PBEsol gives a neutral Oᵢ center in CaMnRhP₂ (I-4m2) (25-atom cell, μi = μi(pure element)) an energy of formation of -1.35 eV. HSE06 predicts that Ag₂InGaGeO₆ (C2) (remark: doubtful: it includes the strain energy of another functional's geometry) has a mixing energy relative to Ag₂In₂GeO₆ and Ag₂Ga₂GeO₆ in the C2/m structure of 14.59 meV atom⁻¹. PET-OMAD-S (machine-learned potential) predicts that Hf₅TiCuTe₂ (Amm2) has a volume of 19.8 Å³ per atom. HSE03 gives the (11-20) surface of hcp Au (P63/mmc) (5.7 Å film) a calculated bandgap energy of 0.00 eV. Experimentally, bulk Au (phase not stated) has a band gap of 0 eV (a metal, no gap). SevenNet-l3i5 (machine-learned potential) predicts that HfZr2Ru9C3 (P-3m1) has a speed of sound (shear waves, polycrystal) of 2.686 km/s and a Debye temperature from elastic constants of 376.0 K. HSE06 gives MgWPd₆ (P4/mmm) a D(E) averaged from about 0.4 eV below to about 0.4 eV above EF of 0.267 states/eV per atom. PBEsol gives PtCu₂Al₂ (P3m1) a bulk modulus B0 of 140 GPa. r²SCAN predicts that a Cd_Ag center (13-fold site) in Pd₂Ag₇ (P-62m) (sublattice concentration 1/21) has an a-axis length of 7.866 angstrom, a c of 2.850 angstrom, an average distance from the dopant site to its 13 nearest neighbors of 2.940 angstrom and a relative change in volume per atom of 0.517 %. r²SCAN gives Cd substituting for Al (site 3 of 3) in Sr2Au3AgAl4 (C222) (1 in 12) a D(E) averaged from about 0.4 eV below to about 0.4 eV above EF of 0.447 states/eV per atom. MS-PBEl predicts that a neutral V_Sb center (next to 3 Sc and 3 Y) in Y₅Sc₃Sb₈ (R-3m) (32-atom cell, μi = μi(pure element)) (remark: doubtful: it includes the strain energy of another functional's geometry) has an energy of formation of 2.99 eV. HSE06 predicts that a neutral Cᵢ center in Hf₃Zr₄N₇ (C2/m) (42-atom host supercell) has a D(E) averaged from about 0.4 eV below to about 0.4 eV above EF of 0.253 states/eV per atom. PET-OMat-S (machine-learned potential) predicts that Cs₂LiFeCl₆ (Fm-3m) (remark: not the ground state) has a bulk modulus B0 of 22 GPa. r2SCAN+rVV10 predicts that the NiCu₂(10-11) surface (P-3m1) (10.2 Å slab) has a surface formation energy of 2.14 J/m². LDA predicts that a neutral V_Ti center in Ti₂RuRh (Fm-3m) (32-atom host supercell) (remark: doubtful) has a D(E) averaged from about 0.4 eV below to about 0.4 eV above EF of 0.834 states/eV per atom. rVV10 gives Pb substituting for V (site 2 of 2) in V2TiMoS8 (Pmm2) (1 in 4) a D(E) averaged from about 0.4 eV below to about 0.4 eV above EF of 0.531 states/eV per atom, a spin polarisation in the vicinity of the Fermi level of 21.51 %, a total magnetization of the cell of 2.523 μ_B and a highest spin moment of any atom of 0.947 μ_B. WC gives a Si_Se center in rocksalt tin selenide (Fm-3m) (sublattice concentration 1/16) a calculated HOMO-LUMO energy gap ΔEHL of 0.000 eV. rVV10 predicts that tellurium trioxide (TeO₃) (C2/m) (remark: doubtful) has a directionally averaged hole effective mass (harmonic mean) of 2.966 m₀. HISS gives Pt16Au2Ag9 (Cm) (middle pair) a D(E) averaged from about 0.4 eV below to about 0.4 eV above EF of 0.475 states/eV per atom. r2SCAN+SOC gives Hf substituting for Sr in SrMgAuAg (R3m) (1 in 13) a D(E) averaged from about 0.4 eV below to about 0.4 eV above EF of 0.445 states/eV per atom. LDA predicts that a neutral Na vacancy (site 3 of 3) in Na2SO3 (P-3) (36-atom cell) has a total magnetization of the cell of 1 μ_B and a highest spin moment of any atom of 0.437 μ_B. HSE06 gives a neutral V_S center in AgIn₃As₂S₂ (P-4m2) (32-atom host supercell) a calculated largest energy gap near the Fermi level of 0.668 eV and a calculated HOMO-LUMO energy gap ΔEHL of 0.668 eV. r²SCAN gives a Hg_Zn center in Ni₆Zn₂N (P4/mmm) (sublattice concentration 1/8) an a-axis length of 3.701 angstrom, a c of 7.086 angstrom, an average distance from the dopant site to its 12 nearest neighbors of 2.653 angstrom and a relative change in volume per atom of 1.599 %. LDA predicts that IrRuRh3Pt2 (Cm) has a volume of 13.7 Å³ per atom. HSE06 predicts that the (11-20) surface of ScRu2CoGa4 (R-3m) (4.2 Å film) has an electron work function of 3.82 eV.